Simulation summary

| compound | space group | method | computed E$_{gap}$ [eV] |
|---|---|---|---|
| NaLi2YCl6 | R3 | DFT (r2SCAN) | 5.7 |
| La10Ge3Te3 | P-62m | DFT (r2SCAN) | 0.0 |
| orthorhombic Sr$_{2}$InTeSe$_{5}$ | Cmc2$_{1}$, no. 36 | hybrid DFT (HSE06) | 0.0 |
| Sc2O2S | P63/mmc | hybrid DFT (HSE06) | 3.2 |